Crystal	System	Method	Remark	Quadrupole coupling C_Q of ¹⁷O [MHz]
non-crystalline InGaZnO$_4$	O atom (bonded to 3 In; 3.08 Å from the defect) at an O vacancy (charge 0; the missing O was bonded to 3 In and 1 Zn; nearest metals In at 1.3 Å, In at 2.1 Å, Zn at 2.2 Å, In at 2.9 Å and Ga at 3.0 Å)	HSE06 on r2SCAN geometries	such values missed their lab check; a learned potential made the glass	4.97